DFT results

compound	space group	system	method	density of states within about 0.2 eV of the Fermi energy [states/eV per atom]
HfTa2S2Se4	P3m1	+4.5% biaxial strain in the (0001) plane	TASK	0.591
TaAu3Te4	P-42m	+2% (001) biaxial strain, out-of-plane dimension fixed	r²SCAN-L	0.092
Hg2SnMg2S5	R3m	at 12 GPa	DFT (r2SCAN)	0.138
SiC	P-4m2	+1% biaxial strain in the (001) plane, other dimensions held	hybrid DFT (HSE06)	0.195